YPdP (space group F4̄3m, No. 216) was studied in GGA-PBEsol, where its elastic constant C44 equals 40.52 GPa, its Poisson's ratio (Hill average) equals 0.358, its longitudinal speed of sound in a polycrystal equals 5.041 km/s, its transverse speed of sound in a polycrystal equals 2.373 km/s and its elastic Debye temperature equals 294.7 K. Within MACE-MPA-0 (machine-learned potential), CoGe₂ (space group Fm3̄m, No. 225) is found to have an energy of formation of -0.2 eV/atom. SrGa₂Po₄ (space group I422, No. 97) was studied in PET-MAD-S 1.6 (machine-learned potential), where its shear modulus (Hill average) equals 13.91 GPa, its Young's modulus (Hill average) equals 35.52 GPa, its elastic constant C11 equals 35.76 GPa, its elastic constant C12 equals 20.64 GPa, its elastic constant C13 equals 17.78 GPa and its elastic constant C33 equals 58.69 GPa. Within MACE-MPA-0 (machine-learned potential), YAgTe₂ (space group P2/m, No. 10) (remark: without LO-TO splitting) is found to have a top optical phonon of 165 cm-1. half-Heusler NbIrSn (+1.6% biaxial strain parallel to (001)) was studied in optB86b-vdW, where its energy relative to the unstrained cell equals 8.183 meV/atom and its mean in-plane stress, positive in tension equals 4.162 GPa. Al₆NP₄As (space group P3m1, No. 156) was studied in r2SCAN meta-GGA (remark: without LO-TO splitting), where its top optical phonon equals 708 cm-1. Sr₃SbBr₃ (space group Pm3̄m, No. 221) was studied in HSE06 hybrid DFT, where its volume equals 38 Å³/atom. Within r2SCAN+rVV10, AlBN₂ (space group Pc, No. 7) (under uniaxial strain of +1% in the [001] direction) is found to have a volume of 9 Å³/atom. Within SOGGA, SiGeS₂Se₂ (space group Imma, No. 74) (remark: doubtful) is found to have a hole mass (harmonic mean over directions) of 1.065 m_e. LaAuZnAs₂ (space group P3m1, No. 156) was studied in PET-OMat-S (machine-learned potential), where its volume equals 23 Å³/atom. Within r2SCAN meta-GGA, NbCoIrSi₂ (space group I4̄m2, No. 119) is found to have a density of states within about 0.2 eV of the Fermi level of 0.401 states/eV per atom. Within optPBE-vdW, TiIrCu₂ (space group P4/nmm, No. 129) is found to have a volume of 14 Å³/atom. Within optPBE-vdW, Hf3Mn2In (space group Cmmm) (remark: without LO-TO splitting) is found to have a top optical phonon of 225 cm-1. HfZrPt₂Ga₄ (space group Amm2, No. 38) was studied in HSE06 hybrid DFT, where its lowest optical phonon at the zone centre (negative if imaginary) equals 80.35 cm⁻¹. Hf₂Pd₃Ag (space group P4mm, No. 99) (under uniaxial strain of -0.5% in the [001] direction) was studied in GGA-PBEsol (remark: without LO-TO splitting), where its top optical phonon equals 190 cm-1. Cd5S4Te (space group R3m) was studied in Stillinger-Weber (force field), where its elastic constant C44 equals 32.24 GPa, its Poisson's ratio (Hill average) equals 0.251, its longitudinal speed of sound in a polycrystal equals 4.506 km/s, its transverse speed of sound in a polycrystal equals 2.600 km/s and its elastic Debye temperature equals 288.4 K.